Ti-V-Ir compound Ti6VIr5 [Cmmm]
functional: r²SCAN
3d orbital population per Ti atom (occupied states): 2.8
occupied Ti 3d band center relative to the Fermi level: -2.87 eV
3d orbital population per V atom (occupied states): 4.1
occupied V 3d band center relative to the Fermi level: -1.24 eV
5d orbital population per Ir atom (occupied states): 8.0
occupied Ir 5d band center relative to the Fermi level: -3.98 eV

Ta-Mn-Ni compound Ta4MnNi [I422]
functional: r²SCAN
5d orbital population per Ta atom (occupied states): 4.0
occupied Ta 5d band center relative to the Fermi level: -2.12 eV
3d orbital population per Mn atom (occupied states): 5.8
occupied Mn 3d band center relative to the Fermi level: -2.31 eV
3d orbital population per Ni atom (occupied states): 8.7
occupied Ni 3d band center relative to the Fermi level: -2.81 eV

Fr5H3I2 [C2/m]
functional: r2SCAN+rVV10
1s orbital population per H atom (occupied states): 1.6
H 1s-band center vs. VBM (occupied states): -0.42 eV
5p orbital population per I atom (occupied states): 5.7
I 5p-band center vs. VBM (occupied states): -2.13 eV

Eu-Cd-Zn compound Eu2CdZn [P4/mmm]
functional: r²SCAN
3d orbital population per Zn atom (occupied states): 10
occupied Zn 3d band center relative to the Fermi level: -7.13 eV

Y2InPb3 [Cmmm]
functional: r²SCAN
4d orbital population per Y atom (occupied states): 2.1
occupied Y 4d band center relative to the Fermi level: -2.06 eV
5s orbital population per In atom (occupied states): 1.3
occupied In 5s band center relative to the Fermi level: -5.24 eV
5p orbital population per In atom (occupied states): 1.9
occupied In 5p band center relative to the Fermi level: -3.08 eV

sodium copper arsenide Na5CuAs2 [P63/mmc]
functional: r²SCAN
3d orbital population per Cu atom (occupied states): 9.8
Cu 3d-band center vs. VBM (occupied states): -2.53 eV
4s orbital population per As atom (occupied states): 1.7
As 4s-band center vs. VBM (occupied states): -9.92 eV
4p orbital population per As atom (occupied states): 4.7
As 4p-band center vs. VBM (occupied states): -1.63 eV

Sc-Au-In compound ScAuIn2 [P4/mmm]
functional: r²SCAN
3d orbital population per Sc atom (occupied states): 2.0
occupied Sc 3d band center relative to the Fermi level: -1.74 eV
5d orbital population per Au atom (occupied states): 9.6
occupied Au 5d band center relative to the Fermi level: -4.81 eV
5s orbital population per In atom (occupied states): 1.2
occupied In 5s band center relative to the Fermi level: -5.76 eV

Rb2PdI3F [Amm2]
functional: r2SCAN+rVV10
4p orbital population per Rb atom (occupied states): 6.0
Rb 4p-band center vs. VBM (occupied states): -10.29 eV
4d orbital population per Pd atom (occupied states): 9.0
Pd 4d-band center vs. VBM (occupied states): -1.82 eV
5p orbital population per I atom (occupied states): 5.4
I 5p-band center vs. VBM (occupied states): -1.82 eV

Pr2SiO4Te [P21/c]
functional: r²SCAN
5d orbital population per Pr atom (occupied states): 1.3
Pr 5d-band center vs. VBM (occupied states): -4.05 eV
3p orbital population per Si atom (occupied states): 0.8
Si 3p-band center vs. VBM (occupied states): -6.23 eV
2p orbital population per O atom (occupied states): 5.0
O 2p-band center vs. VBM (occupied states): -4.63 eV

fluorite-type PtSn2
functional: r²SCAN
5d orbital population per Pt atom (occupied states): 9.0
occupied Pt 5d band center relative to the Fermi level: -4.15 eV
5s orbital population per Sn atom (occupied states): 1.5
occupied Sn 5s band center relative to the Fermi level: -7.70 eV
5p orbital population per Sn atom (occupied states): 2.5
occupied Sn 5p band center relative to the Fermi level: -4.15 eV

GeSi2As3 [C2/m]
functional: r2SCAN+rVV10
4p orbital population per As atom (occupied states): 3.4
As 4p-band center vs. VBM (occupied states): -3.32 eV

rhombohedral BiAlO3
functional: r²SCAN
2p orbital population per O atom (occupied states): 5.1
O 2p-band center vs. VBM (occupied states): -2.59 eV

K2IrOs3O12 [C2]
functional: r²SCAN
2p orbital population per O atom (occupied states): 4.8
occupied O 2p band center relative to the Fermi level: -4.38 eV

Ti-Ni-Ir compound Ti4NiIr3 [I4/mmm]
functional: r²SCAN
3d orbital population per Ti atom (occupied states): 2.8
occupied Ti 3d band center relative to the Fermi level: -2.75 eV
3d orbital population per Ni atom (occupied states): 8.8
occupied Ni 3d band center relative to the Fermi level: -2.35 eV
5d orbital population per Ir atom (occupied states): 8.0
occupied Ir 5d band center relative to the Fermi level: -3.81 eV

La-Bi compound La5Bi3 [P63/mcm]
functional: r2SCAN+rVV10
5d orbital population per La atom (occupied states): 2.2
occupied La 5d band center relative to the Fermi level: -1.60 eV
4f orbital population per La atom (occupied states): 0.1
occupied La 4f band center relative to the Fermi level: -1.53 eV
6s orbital population per Bi atom (occupied states): 1.6
occupied Bi 6s band center relative to the Fermi level: -10.90 eV

barium hafnium tantalum oxide Ba3HfTa4O15 [Pc]
functional: r²SCAN
2p orbital population per O atom (occupied states): 5.0
O 2p-band center vs. VBM (occupied states): -2.39 eV

potassium vanadium chloride K2VCl6 [Immm]
functional: r2SCAN+U+rVV10
3p orbital population per K atom (occupied states): 6.0
K 3p-band center vs. VBM (occupied states): -11.95 eV
3d orbital population per V atom (occupied states): 3.4
V 3d-band center vs. VBM (occupied states): -2.80 eV
3p orbital population per Cl atom (occupied states): 5.5
Cl 3p-band center vs. VBM (occupied states): -2.05 eV

Ba8Ga2Sn [C2/m]
functional: r²SCAN
5p orbital population per Ba atom (occupied states): 6.0
occupied Ba 5p band center relative to the Fermi level: -14.50 eV
4s orbital population per Ga atom (occupied states): 1.7
occupied Ga 4s band center relative to the Fermi level: -5.37 eV
4p orbital population per Ga atom (occupied states): 3.5
occupied Ga 4p band center relative to the Fermi level: -0.82 eV

Cu-Au-Zn compound Cu4Au3Zn4 [Immm]
functional: r²SCAN
3d orbital population per Cu atom (occupied states): 9.8
occupied Cu 3d band center relative to the Fermi level: -2.93 eV
5d orbital population per Au atom (occupied states): 9.7
occupied Au 5d band center relative to the Fermi level: -5.07 eV
3d orbital population per Zn atom (occupied states): 10
occupied Zn 3d band center relative to the Fermi level: -7.81 eV

Y-Zr compound Y2Zr [I4/mmm]
functional: r²SCAN
4d orbital population per Y atom (occupied states): 2.1
occupied Y 4d band center relative to the Fermi level: -1.13 eV
4d orbital population per Zr atom (occupied states): 3.0
occupied Zr 4d band center relative to the Fermi level: -1.09 eV

Sr2Cu6Ge2P3 [I4/mmm]
functional: r²SCAN
3p orbital population per P atom (occupied states): 4.3
occupied P 3p band center relative to the Fermi level: -4.07 eV

ThCr2Si2-type BaZn2P2
functional: r²SCAN
5p orbital population per Ba atom (occupied states): 6.0
Ba 5p-band center vs. VBM (occupied states): -13.96 eV
3d orbital population per Zn atom (occupied states): 10
Zn 3d-band center vs. VBM (occupied states): -7.49 eV
3p orbital population per P atom (occupied states): 4.8
P 3p-band center vs. VBM (occupied states): -2.78 eV

La2Pd3AlSn4 [P-4m2]
functional: r²SCAN
5d orbital population per La atom (occupied states): 2.1
occupied La 5d band center relative to the Fermi level: -2.30 eV
4f orbital population per La atom (occupied states): 0.2
occupied La 4f band center relative to the Fermi level: -1.64 eV
4d orbital population per Pd atom (occupied states): 9.3
occupied Pd 4d band center relative to the Fermi level: -3.40 eV

C20H40N4P2 [P-1]
functional: r2SCAN+rVV10
2p orbital population per C atom (occupied states): 2.9
C 2p-band center vs. VBM (occupied states): -6.23 eV
1s orbital population per H atom (occupied states): 0.6
H 1s-band center vs. VBM (occupied states): -6.35 eV
3p orbital population per P atom (occupied states): 2.6
P 3p-band center vs. VBM (occupied states): -4.06 eV